Simulation summary

InGaAsP in #25 / DFT-PBEsol / ρ_calc 5.033 g cm⁻³ / average nearest-neighbour interatomic distance 2.450 Å / a 4.051 Å / b-axis lattice constant 4.079 Å / c-axis lattice parameter 5.799 Å / average nearest-neighbor distance at the 4-coordinate P site 2.469 Å
MnCoPtNi in #47 / DFT-PBE / E_form -0.2 eV per atom